Calculated properties

Formula  Case  Theory  Remark  net growth per cycle (GPC) of Rh at 100 °C [atoms/nm²]  net growth per cycle (GPC) of Rh at 200 °C [atoms/nm²]  net growth per cycle (GPC) of Rh at 300 °C [atoms/nm²]  net growth per cycle (GPC) of Rh at 400 °C [atoms/nm²]
thermal atomic layer deposition of Rh on Rh(100) from Rh(CH₂CHCH₂)₃ and O₂, with Rh(CH₂CHCH₂)₃ dosed first  doses: 10 Pa for 2 s then 100 Pa for 10 s, with 5 s purges  a mean-field microkinetic model on r2SCAN+rVV10//rev-vdW-DF2 (worse than guessing on published processes)  this model missed its lab check; the precursor already loosens a ligand as it lands; the model has no sink for the precursor's carbon, so any that stays limits growth; saturation is unsure, as dense layers rebuild the surface; self-limited growth  1.5  1.8  1.6  1.5